Compound & System & Functional & Remark & Average length of the bonds undergoing the stretching vibration [Å] & Cartesian IFC between the bonded atoms in the bond direction [eV/Å²] & Share of the assigned vibration in the band [%] \\
\hline
α-cristobalite SiO2(101) slab bearing 4.9 single silanols (≡Si-OH) per square nanometer of surface & band of the Si-O stretch of OH bonded to Si (mixed with the bend of CH bonded to two C and Hf; the lower in wavenumber of 2 such; 2 modes per cell) at the reacting site after the step O-H* + HfCp(NMe2)3 → O-Hf(C5H5)(NMe2)2* + HNMe2, 1.6 nm² surface cell & r2SCAN+rVV10 & the product may have lower forms & 1.630 & 25.9 & 53 \\